Computed values

| Compound | Space group | Case | Theory | Remark | Result |
|---|---|---|---|---|---|
| tungsten carbide WC | P-6m2 | Br interstitial, another low-energy configuration, substitutional Br on the C sublattice with the ejected C left off-lattice, Br with 6 W and 9 C neighbors and 0.07 Å from the closest C site of the perfect crystal | r²SCAN | - | Bader charge on Br -0.65 e; bromine atomic volume V from Bader partitioning 13.9 Å3 |
| TiN(111) with a complete NH monolayer at the would-be N positions | - | Br atom (no bond to the surface; accepting 3 H bonds from N) of reacted HBr (split into Br (with no bond to the surface) and H (on N)), adsorbed at a surface density of 1.08 × 10¹⁴ per cm² | r2SCAN on r2SCAN+rVV10 geometries | an idealized termination; other products may be lower | ground-state Bader charge of Br -0.72 e; Bader charge of Br with the core hole (hole charge included) 0.02 e; change in adsorbate Bader electron population from the ground state to the core-hole state (overestimates electron transfer) 0.26 |
| pristine C54 TiSi2(001) | - | Br atom (in Br2Si; bonded to Si, and to Ti of the surface; one of 2 alike) of reacted SiBr4 (split into Br2Si (on Si and Ti) and 2 × Br (on Ti)), adsorbed at a surface density of 0.64 × 10¹⁴ per cm² | r2SCAN on r2SCAN+rVV10 geometries | the thin slab distorts; the surface is metastable, as it has a lower form; other products may be lower | ground-state Bader charge of Br -0.64 e; Bader charge of Br with the core hole (hole charge included) -0.05 e; change in adsorbate Bader electron population from the ground state to the core-hole state (overestimates electron transfer) 0.89 |
| Si(100)-(2×1), with one Br on each dimer atom | - | surface Br atom (bonded to Al of the adsorbate; 2.8 Å above the adsorbate-free surface's top heavy atom) beside reacted AlMe2Cl (split into CH3AlBrCl (with Br from the slab, with no bond to the surface) and CH3 (on Si)), coverage 0.85 per nm² | r2SCAN on r2SCAN+rVV10 geometries | other products may be lower | ground-state Bader charge of Br -0.78 e; Bader charge of Br with the core hole (hole charge included) 0.03 e |
| hydroxylated monoclinic HfO2(-111), with 2.3 terminal OH and 2.3 bridging OH per nm² | - | Br atom (bonded to Si) of intact adsorbed SiBr4, coverage 0.76 per nm² | r2SCAN on r2SCAN+rVV10 geometries | partly dissociated, with a bond stretched by over 18%; at best metastable, as a reacted form is lower | ground-state Bader charge of Br -0.66 e; Bader charge of Br with the core hole (hole charge included) 0.05 e; change in adsorbate Bader electron population from the ground state to the core-hole state (overestimates electron transfer) 0.19 |
| Al | Fm-3m | Br–vacancy complex, bromine with 12 Al in its first coordination shell | r²SCAN | - | Bader charge on Br -1.05 e; bromine atomic volume V from Bader partitioning 22.9 Å3 |